With PBEsol, we obtain for ordered InP0.75As0.25 (I-42m) a shear sound speed (polycrystalline) of 2.485 km/s and a θD^el of 278.3 K.
Calculations on Na3Sc2InS6 (C2/m) with PET-OMAD-S (machine-learned potential) yield a shear sound speed (polycrystalline) of 3.133 km/s and a θD^el of 380.7 K.
Calculations on ordered Sc0.75Al0.25N (I4/mmm) ((001)-plane biaxial strain: +0.5%) with PBEsol yield a shear sound speed (polycrystalline) of 6.175 km/s and a θD^el of 923.0 K.
With PBEsol, we obtain for ordered In0.25Al0.75Sb0.5As0.5 (P-4m2) a shear sound speed (polycrystalline) of 2.603 km/s and a θD^el of 286.6 K.
Calculations on ordered HgTe0.75S0.25 (P-43m) with LDA yield a shear sound speed (polycrystalline) of 1.198 km/s and a θD^el of 127.8 K.
Calculations on IrPt3 (Pm-3m) with PET-OMAD-S (machine-learned potential) yield a shear sound speed (polycrystalline) of 2.135 km/s and a θD^el of 291.2 K.
Calculations on SrCa3O4 (Pm-3m) with PBEsol yield a shear sound speed (polycrystalline) of 4.337 km/s and a θD^el of 585.7 K.
With PBEsol, we obtain for ordered Sc0.5Al0.5N (P-4m2) ((001)-plane biaxial strain: +2%) a shear sound speed (polycrystalline) of 4.182 km/s and a θD^el of 603.4 K.
With PET-OMAD-S (machine-learned potential), we obtain for NbMo2B6 (R-3m) a shear sound speed (polycrystalline) of 4.793 km/s and a θD^el of 767.3 K.
Calculations on ordered Zn0.75Cd0.25Se (Cm) with PET-OMAD-S (machine-learned potential) yield a shear sound speed (polycrystalline) of 2.048 km/s and a θD^el of 237.7 K.
Calculations on ZnTe (F-43m) (+1.6% biaxial strain in the (001) plane) with PBEsol yield a shear sound speed (polycrystalline) of 2.052 km/s and a θD^el of 223.8 K. Experimentally, unstrained ZnTe (zincblende, F-43m) has a Debye temperature of 223 K (from elastic constants, low-temperature limit).
With PBEsol, we obtain for ordered Sr0.5Ca0.5S (P4/mmm) a shear sound speed (polycrystalline) of 3.408 km/s and a θD^el of 386.0 K.
Calculations on Zr3ScN4 (Pm-3m) with PBEsol yield a shear sound speed (polycrystalline) of 4.993 km/s and a θD^el of 726.9 K.
Calculations on Na3AgBr4 (Pm-3m) with PET-OMAD-S (machine-learned potential) yield a shear sound speed (polycrystalline) of 1.759 km/s and a θD^el of 200.6 K.
With PBEsol, we obtain for Be4Te3S (P-43m) a shear sound speed (polycrystalline) of 3.101 km/s and a θD^el of 376.8 K.
With LDA, we obtain for ZrScCo4Si4 (Cmmm) a shear sound speed (polycrystalline) of 4.166 km/s and a θD^el of 587.8 K.
With PET-OMAD-S (machine-learned potential), we obtain for ordered Zn0.75Hg0.25Te (P-43m) a shear sound speed (polycrystalline) of 1.762 km/s and a θD^el of 189.9 K.
Calculations on RbYS2 (R-3m) ((0001)-plane biaxial strain: -3%) with PBEsol yield a shear sound speed (polycrystalline) of 2.809 km/s and a θD^el of 316.7 K.
Calculations on Be2TeSe (P-4m2) with PET-OMAD-S (machine-learned potential) yield a shear sound speed (polycrystalline) of 2.976 km/s and a θD^el of 365.3 K.
With PET-OMAD-S (machine-learned potential), we obtain for AlAg3 (Pm-3m) a shear sound speed (polycrystalline) of 1.792 km/s and a θD^el of 237.9 K.
With PBEsol, we obtain for ordered LaAs0.5P0.5 (P4/mmm) a shear sound speed (polycrystalline) of 2.757 km/s and a θD^el of 301.7 K.
With PBEsol, we obtain for GaBAs2 (R3m) ((0001)-plane biaxial strain: +0.8%) a shear sound speed (polycrystalline) of 3.468 km/s and a θD^el of 433.7 K.
Calculations on Al2AsP (P-4m2) with PBEsol yield a shear sound speed (polycrystalline) of 3.724 km/s and a θD^el of 442.8 K.
Calculations on Y4Sb3P (Pm-3m) with PET-OMAD-S (machine-learned potential) yield a shear sound speed (polycrystalline) of 2.592 km/s and a θD^el of 285.6 K.